Within HSE06 hybrid DFT, oxygen vacancy (V_O) close to the interface between amorphous La2O3 and amorphous SiO2 (distance from interface 1 into the amorphous La2O3: 2.4 Å) (remark: one site in one model; a lower structure may be missing; this method missed its lab check) is found to have a transition level above valence band of amorphous La2O3 (+2/+1) of 3.20 eV. interstitial H near the a-La2O3/a-HfO2 interface (within amorphous La2O3, 1.2 Å off interface 1, attached to 1 O in charge state q = +1, to 3 La in charge state q = -1) was studied in HISS (remark: one site in one model; a metastable level in HSE06; includes a wider rearrangement of the stack; the H stays a proton, with its electrons on the stack's own atoms; not converged with the cell's size; the same calculation in HSE06 missed its lab check), where its transition level above valence band of amorphous La2O3 (+1/0) equals 4.73 eV and its transition level above valence band of amorphous La2O3 (0/-1) equals 2.37 eV.